| compound | space group | case | method | cell volume per atom [Å³ per atom] |
|---|---|---|---|---|
| Ba2BrGaO3 | No. 129 | P = 9 GPa | HSE06 hybrid DFT | 16.7 |